Computed values

orthorhombic Cs3NaPd2H4 [Amm2] by HSE12 -> calculated smallest direct gap 1.472 eV
tetragonal LiMgBN2 [I-4m2] by r2SCAN+rVV10 -> calculated smallest direct gap 3.784 eV